Calculated properties

Ru-doped Σ13 (320)[001] symmetric tilt grain boundary in fcc Cu (solute on the Cu site 3.4 Å away from the interface plane, boundary area of 0.69 nm² per solute atom) was studied in r²SCAN (remark: this method missed its lab check), where its segregation energy relative to a substitutional site in bulk Cu (negative = favorable segregation) equals 0.04 eV.